Computed values

Calculations on KVH$_{2}$Cl$_{2}$ (P4/mmm) with GGA-PBEsol yield a density of states N(E) averaged over approximately E$_{F}$ ± 0.4 eV of 0.526 states/eV per atom, a spin polarization ratio near the Fermi energy of 99.95 % and a maximum site-projected spin moment of 1.335 Bohr magnetons.
With GGA-PBEsol, we obtain for ordered FeRu$_{2}$In$_{0.5}$Ga$_{0.5}$ (P4/mmm) a density of states N(E) averaged over approximately E$_{F}$ ± 0.4 eV of 0.930 states/eV per atom, a spin polarization ratio near the Fermi energy of 28.87 % and a maximum site-projected spin moment of 2.892 Bohr magnetons.
With GGA-PBEsol, we obtain for a neutral Ag vacancy in Ag2PO4 (I4/mmm) (28-atom cell) a density of states N(E) averaged over approximately E$_{F}$ ± 0.4 eV of 0.400 states/eV per atom.
Calculations on a Sn$_\text{Ga}$ center (next to 8 Ga and 4 Mg) in MgGa$_{6}$Al (P4/mmm) (4.17% Sn doping) with r²SCAN yield a density of states N(E) averaged over approximately E$_{F}$ ± 0.4 eV of 0.343 states/eV per atom.
Calculations on a Hf$_\text{Ti}$ center in TiW$_{7}$ (Im$\bar{3}$m) (on 1 of 4 sublattice sites) with vdW-DF-cx yield a density of states N(E) averaged over approximately E$_{F}$ ± 0.4 eV of 0.447 states/eV per atom.
With HSE, we obtain for an As$_\text{Sn}$ center (site 6 of 7) in Sn$_{7}$Ge$_{2}$Si$_{5}$ (Imm2) (on 1 of 14 sublattice sites) a density of states N(E) averaged over approximately E$_{F}$ ± 0.4 eV of 0.172 states/eV per atom.
Calculations on a Na$_\text{Ca}$ center in CaScSe$_{2}$ (P4/mmm) (on 1 of 8 sublattice sites) with r2SCAN+SOC yield a density of states N(E) averaged over approximately E$_{F}$ ± 0.4 eV of 0.420 states/eV per atom.
Calculations on Al substituting for Co in RuFeCoGa (F-43m) (1 in 8) with BEEF-vdW yield a density of states N(E) averaged over approximately E$_{F}$ ± 0.4 eV of 0.564 states/eV per atom, a spin polarization ratio near the Fermi energy of 2.04 %, a cell spin magnetic moment of 34.4 Bohr magnetons and a maximum site-projected spin moment of 2.863 Bohr magnetons.